r2SCAN+rVV10 predicts that VO(OH) (space group Pca21, orthorhombic) has a density of 4.27 g/cm³, an energy above competing phases of 6 meV/atom and a cohesive energy of 5.35 eV/atom. When VO(OH) (montroseite, Pnma) is measured, the density is 4 g/cm³.
r2SCAN meta-GGA predicts that MgVO3 (space group Cm, monoclinic) has a magnetic moment of 0.00 μB/atom.
DD-r2SCANH with spin-orbit coupling gives BaThO3 (space group Imma, orthorhombic) a theoretical band gap of 5.70 eV.
DFT (PBE) gives Cu2B2S3 (space group R-3c, rhombohedral) a theoretical band gap of 1.01 eV.